Calculations on Sc8OsV7O32 in I-4 with DFT (r2SCAN) yield a volume of 10.5 Å³ per atom. With HSE06, as a correction to r2SCAN+rVV10, we obtain for TiGeO3(0001) in R-3 an ionisation energy by HSE06 of 5.68 eV and an electron affinity by HSE06 of 3.65 eV. With DFT (r2SCAN), we obtain for CoNiSi4(01-12) in R-3m (no spin) a surface energy of 1.47 J/m². With DFT (r2SCAN), we obtain for Ca2TiO4 in Pbam a magnetic moment of 0.00 μB per atom.